Calculated properties

HSE06 hybrid DFT run on InAlP2 [P-4m2], Li on Al's site (remark: this charge state isn't settled) finished: distance from the Li atom to its nearest neighbour, P (charge +2) = 2.58 Å, displacement of the Li atom from the lattice site (charge +2) = 2.66 Å, distance from the Li atom to its nearest neighbour, P (charge -1) = 2.40 Å, displacement of the Li atom from the lattice site (charge -1) = 0.03 Å, distance from the Li atom to its nearest neighbour, P (charge -2) = 2.42 Å, displacement of the Li atom from the lattice site (charge -2) = 0.01 Å